First-principles data

Crystal, Symmetry, Functional, Remark, Result
MgPSe3/MgAl2S4 van der Waals heterostructure, -, r²SCAN+rVV10 with HSE06 band edges, this method failed a lab check: barrier for holes, valence band offset of MgAl2S4 with respect to MgPSe3 0.634 eV
Er2CuAl3, "R-3m, no. 166", r2SCAN, 4f moments left out, net magnetic moment μ 0.00 μB/atom
NbB2(10-11) (P6/mmm) on Ti(10-10) (P63/mmc), -, r²SCAN+rVV10, -, separation work 4.54 J m⁻²; shortest interatomic distance across the interface 2.24 angstrom; work function difference (NbB2 minus Ti) 0.465 eV
"In(101) (I4/mmm) on ScRh3(100) (Pm-3m), lattice match 2", -, r²SCAN+rVV10, -, separation work 3.55 J m⁻²; shortest interatomic distance across the interface 2.65 angstrom; work function difference (In minus ScRh3) -0.887 eV
NaI(100) (Fm-3m)/TiS2(0001) (P-3m1), -, r²SCAN+rVV10 with HSE06 band edges, -, valence band offset of NaI with respect to TiS2 -0.0913 eV; conduction band offset of NaI with respect to TiS2 3.76 eV
HfSe2/PtS2 van der Waals heterostructure, -, r²SCAN+rVV10, -, interlayer adhesion energy 14.4 meV/Å^2; d_int 3.37 angstrom; interfacial dipole shift -0.0177 eV
Cu2ZnGeTe4(001) (I-4) on MgSe(100) (Fm-3m), -, r²SCAN+rVV10, -, separation work 0.439 J m⁻²; shortest interatomic distance across the interface 2.66 angstrom; interface dipole (ID) 0.817 eV
AlP0.0625As0.9375/Ga0.8125Al0.1875As (substrate: GaAs0.75P0.25(001)), -, HSE06 with spin–orbit coupling, -, conduction band offset of Ga0.8125Al0.1875As with respect to AlP0.0625As0.9375 0.210 eV; valence band offset of AlP0.0625As0.9375 with respect to Ga0.8125Al0.1875As -0.519 eV; theoretical bandgap of AlP0.0625As0.9375 1.90 eV; theoretical bandgap of Ga0.8125Al0.1875As 1.59 eV